formula & symmetry & case & method & remark & result \\
\hline
Co$_{4}$GaY$_{4}$ & C2/m & neutral cobalt-site vacancy ($\mathrm{V_{Co}}$) (10-fold site), 27 atoms/cell & HSE12s & - & density of states within about 0.4 eV of the Fermi level 0.529 states/eV per atom \\
AgLa$_{4}$Mg$_{3}$ & P4/mmm & - & DFT-r2SCAN & - & lattice constant a 3.955 Å; lattice constant c 15.58 Å \\
AsLa$_{4}$S$_{2}$Sn & P2/m & - & HISS & - & density of states within about 0.4 eV of the Fermi level 0.243 states/eV per atom \\
Y2SnC & P63/mmc & (11-20) surface, 3.6 Å film & DFT (LDA) & doubtful: it includes the strain energy of another functional's geometry & surface energy 1.1 J/m² \\
Ba2SrB2O6 & C2/m & neutral B vacancy, 33-atom cell, from the pure elements & r2SCAN+rVV10 & - & formation energy 11.0 eV \\
Ge$_{2}$SbTi$_{5}$ & I4/mcm & neutral germanium-site vacancy ($\mathrm{V_{Ge}}$), 32 atoms/cell & DFT-HSE06 & - & density of states within about 0.4 eV of the Fermi level 0.689 states/eV per atom \\
Fe$_{2}$Pd$_{4}$S$_{3}$Se & Cm & - & PET-OMat-S (machine-learned potential) & - & volume 15 Å³ per atom \\
Ge$_{4}$PdPt$_{2}$ & R$\bar{3}$m & (11$\bar{2}$0) surface plane, film 7.9 angstroms in thickness & AM05 & - & theoretical band gap 0.0 eV \\
I$_{6}$Mg$_{2}$V & C2/m & nanosheet, thickness 1 layer & EV93 & - & magnetic moment 0.3 μB per atom \\
PdSbSr & P$\bar{6}$m2 & (11$\bar{2}$0) surface plane, film 6.8 angstroms in thickness & DFT-r2SCAN & - & density of states within about 0.2 eV of the Fermi level 0.840 states/eV per atom \\
Pd2NiSn4 & R-3m & - & MACE-MPA-0 (machine-learned potential) & - & elastic constant C44 37.96 GPa; Poisson's ratio (Hill average) 0.355; longitudinal speed of sound in a polycrystal 3.769 km/s; transverse speed of sound in a polycrystal 1.787 km/s; elastic Debye temperature 216.7 K \\
CaNi2O5 & Pmmn & (100) surface, 8.9 Å film & DFT-PBEsol & doubtful: the cells may be in different spin or electronic states, so their differences needn't come from the stated change & surface energy 0.5 J/m² \\
In2Ga2P3As & Amm2 & neutral Ga vacancy (next to 4 P), 32-atom cell, from the pure elements & DFT-PBEsol & - & formation energy 4.1 eV \\
F$_{5}$InTi & Imm2 & (010) surface plane, film 4.5 angstroms in thickness & HSE12 & - & electron affinity 4.3 eV \\
CuIrO$_{5}$Sr & C2/c & - & MACE-MPA-0 (machine-learned potential) & - & formation energy -1.4 eV per atom \\
AsPSb$_{2}$Sr$_{6}$ & Pmm2 & - & PET-MAD-S 1.6+D3(BJ) (machine-learned potential) & - & shear modulus (Hill average) 23.64 GPa; Young's modulus (Hill average) 58.43 GPa; highest zone-centre vibration of the computed cell 224.8 cm⁻¹; energy of mixing from Sr3AsSb and Sr3PSb in the Pmmn structure 0.971 meV/atom; Poisson's ratio (Hill average) 0.236; longitudinal speed of sound in a polycrystal 4.016 km/s \\